{"compound": "monoclinic CsSnBiI4Br2", "space_group": "Cc, No. 9", "method": "DFT-r2SCAN", "effective mass of electrons [mₑ]": 0.79}
{"compound": "monoclinic AgTeI", "space_group": "C2/m, No. 12", "method": "DFT (LDA)", "remark": "doubtful", "effective mass of electrons [mₑ]": 0.20}
{"compound": "PbAt2", "space_group": "P63mc", "method": "r²SCAN+rVV10", "effective mass of electrons [mₑ]": 0.22}
{"compound": "orthorhombic Cd2HgSeTe2", "space_group": "Cmc2_1, No. 36", "method": "DFT-r2SCAN", "effective mass of electrons [mₑ]": 0.06}
{"compound": "MgCd3Hg4Se8", "space_group": "C2", "method": "DFT-r2SCAN", "effective mass of electrons [mₑ]": 0.31}
{"compound": "trigonal Sr3AsP", "space_group": "P3m1, No. 156", "method": "DFT-r2SCAN", "effective mass of electrons [mₑ]": 0.45}
{"compound": "rhombohedral ScGa2CrO6", "space_group": "R3, No. 146", "method": "DFT-PBEsol", "effective mass of electrons [mₑ]": 0.62}
{"compound": "cubic RbKNaSb", "space_group": "F-43m, No. 216", "method": "DFT-PBEsol", "effective mass of electrons [mₑ]": 0.09}
{"compound": "tetragonal YScIn2N4", "space_group": "P4mm, No. 99", "method": "DFT-PBEsol", "effective mass of electrons [mₑ]": 0.28}
{"compound": "orthorhombic Cd4HgSSe4", "space_group": "Imm2, No. 44", "method": "BLYP", "effective mass of electrons [mₑ]": 0.05}
{"compound": "In4Se3S", "space_group": "Pm", "method": "r²SCAN+D3(BJ)", "effective mass of electrons [mₑ]": 0.13}
{"compound": "monoclinic Sr4SiGeF16", "space_group": "C2/m, No. 12", "method": "DFT-r2SCAN", "effective mass of electrons [mₑ]": 0.79}
{"compound": "monoclinic YCuSe2", "space_group": "P2/m, No. 10", "method": "DFT-PBEsol", "effective mass of electrons [mₑ]": 0.27}
{"compound": "monoclinic Pb4Cd2S3Se3", "space_group": "C2/m, No. 12", "method": "DFT-HSE06", "remark": "doubtful", "effective mass of electrons [mₑ]": 0.19}
{"compound": "monoclinic nickel(II) pyrovanadate", "space_group": "C2/c, No. 15", "method": "HSEsol", "remark": "not the ground state", "effective mass of electrons [mₑ]": 1.81}
{"compound": "monoclinic ZrTiS4", "space_group": "P2/m, No. 10", "system": "2D sheet, 2 layers", "method": "DFT (LDA)", "remark": "doubtful: the gap is so narrow that the bands may be inverted", "effective mass of electrons [mₑ]": 0.43}
{"compound": "trigonal Ca2CdI6", "space_group": "P-31m, No. 162", "method": "rVV10", "effective mass of electrons [mₑ]": 0.35}
{"compound": "PtTeCl2", "space_group": "P-1", "system": "sheet, 2 layers", "method": "rev-vdW-DF2", "effective mass of electrons [mₑ]": 0.80}
{"compound": "monoclinic Hf3ZrPt4Ga2Bi2", "space_group": "C2, No. 5", "method": "DFT-r2SCAN", "effective mass of electrons [mₑ]": 0.72}
{"compound": "Ga3Al2As2P3", "space_group": "F222", "method": "DFT-r2SCAN", "effective mass of electrons [mₑ]": 0.34}
{"compound": "AgCoF4", "space_group": "Cmmm", "method": "PBEsol+U", "remark": "not the ground state; doubtful", "effective mass of electrons [mₑ]": 3.43}
{"compound": "orthorhombic Ge2SSe", "space_group": "Pmc2_1, No. 26", "method": "DFT (LDA)", "effective mass of electrons [mₑ]": 0.17}
{"compound": "monoclinic Zn3Cd5S8", "space_group": "Pm, No. 6", "method": "DFT-PBEsol", "effective mass of electrons [mₑ]": 0.13}
{"compound": "rhombohedral Cu2SnCl6", "space_group": "R3, No. 146", "method": "rVV10", "effective mass of electrons [mₑ]": 0.30}
{"compound": "In8Te2Se3S3", "space_group": "Cm", "method": "DFT (LDA)", "remark": "doubtful: the gap is so narrow that the bands may be inverted", "effective mass of electrons [mₑ]": 0.07}
{"compound": "monoclinic Cs2ZnSnTe2Se2", "space_group": "C2, No. 5", "method": "GAM", "effective mass of electrons [mₑ]": 0.60}
{"compound": "rhombohedral Zr4SO3H4Br4", "space_group": "R3m, No. 160", "method": "rMS-RPBEl", "effective mass of electrons [mₑ]": 1.79}
{"compound": "monoclinic Rb2TeBr2Cl2I2", "space_group": "C2/m, No. 12", "method": "TASK", "remark": "doubtful", "effective mass of electrons [mₑ]": 0.78}
{"compound": "NaRhSe2", "space_group": "R-3m", "method": "TM", "effective mass of electrons [mₑ]": 0.29}
{"compound": "monoclinic HfZr2S3Se3", "space_group": "Cm, No. 8", "method": "r²SCAN+D3(BJ)", "remark": "doubtful", "effective mass of electrons [mₑ]": 0.58}
{"compound": "rhombohedral As3Se2SCl3", "space_group": "R3, No. 146", "method": "TASK", "effective mass of electrons [mₑ]": 0.42}
{"compound": "monoclinic Ge3As2P", "space_group": "C2/m, No. 12", "system": "2D sheet, 1 layer", "method": "rVV10", "remark": "doubtful", "effective mass of electrons [mₑ]": 0.23}